Computed values

| formula | symmetry | system | theory | result |
|---|---|---|---|---|
| PaCs2F7 | C2/c, no. 15 | (001) slab, 3.5 Å film | HISS | E_vac − E_CBM 2.06 eV |
| beta-Zn2V2O7 | C2/m | Co substituting for V, 16.7% Co | LDA+U | net μ_spin per cell 4 μB; largest single-site spin moment (m_max) 2.642 μB |